Calculated properties

We ran r2SCAN + spin-orbit coupling on tetragonal Co1 Rh2 V1 (P4/mmm, no. 123) and found that its orbital moments (spins along c, V) is -0.015 μB, its orbital moments (spins along c, Rh) is 0.026 μB and its orbital moments (spins along a, Rh) is 0.027 μB.